Calculated properties

We ran r2SCAN+rVV10 on the reaction (O)2ZrCl2* + H2O → (O)2ZrCl(OH)* + HCl (co-reactant's ligand exchange; following O-H* + ZrCl4 → O-ZrCl3* + HCl and then O-H* + O-ZrCl3* → (O)2ZrCl2* + HCl; the grafted Zr is bonded to two O and one OH of the surface) on OH-terminated amorphous SiO2 (4.1 OH nm⁻²) (cell area 1.45 nm²) (remark: includes a rearrangement of the surface; one patch of a glass that a learned potential made) and found that its ZPE correction to E_ads (before reaction) is 0.09 eV.

We ran r2SCAN+rVV10 on the etch step *GaBr2 + Br2(g) → *GaBr2-Br + Br (on 1 P), where Br is shared with Ga (Br2 splitting its Br-Br bond; once the site has reacted with 2 Br2) on bare (110) surface of GaP (cell area 1.25 nm²) and found that its ZPE correction to E_ads (before reaction) is 0.02 eV and its ZPE correction to the reaction energy (separated reactants → product) is 0.01 eV.

When the ligand transfer F* + SnCl4 → Cl* + SnFCl3, which hands Cl to a top Zr atom (originally bonded to 5 F and 3 O) on fluorinated monoclinic ZrO2(-111), with 18.0 F per nm² (1.33 nm² cell) is calculated with r2SCAN+rVV10 (remark: the starting site has a lower form; the surface is metastable, as it has a lower form), the zero-point energy correction to the pre-reaction adsorption energy is 0.02 eV.

When the etch step O2(g) → 2 O (each on 2 Ru) (O2 breaking its O-O bond) on clean (10-10) surface of ruthenium (0.92 nm² supercell) is calculated with r2SCAN+rVV10 (remark: r2SCAN+rVV10's magnetism here may be an artefact), the zero-point energy correction to the pre-reaction adsorption energy is 0.03 eV and the zero-point energy correction to the reaction energy, from separated reactants to product is 0.04 eV.